Calculated properties

Q: What does AM05 give for a Hf dopant on an Al site in B2 ruthenium monoaluminide (1 out of 16)?
A: The near-Fermi-level density of states (DOS, window half-width ≈ 0.4 eV) is 0.754 states/eV per atom.

Task: estimate the r2SCAN result for Ag2B2MnO6 (space group R-3, no. 148).
Answer: largest single-site spin moment (m_max) 2.867 Bohr magnetons